First-principles data

Task: estimate the derived from perturbation theory for the dielectric response (r2SCAN) result for monoclinic ZrO2 in P21/c.
Answer: greatest of the three principal refractive indices 2.24 and largest principal Born effective charge of Zr 5.79 e

Q: What does r2SCAN+rVV10 give for RbZnP in P63/mmc?
A: The magnetization M is 0.00 μ_B/atom.